DFT results

## Pb0.745Mg0.255S (Fm-3m), random alloy
hybrid DFT (HSE06) results
calculated band gap: 1.57 eV

## AgIn2PSe2 (I-4m2), P on Se's site
r2SCAN+rVV10 with HSE06 band edges results
unpaired electrons (charge 0): 1
unpaired electrons (charge -1): 0.00